Calculated properties

Task: estimate the GGA-PBEsol result for a neutral missing As atom in AlNa3As2 (Ibam, #72) (48-atom cell).
Answer: total spin magnetic moment of the cell 1 μ_B and maximum local spin moment 0.052 μ_B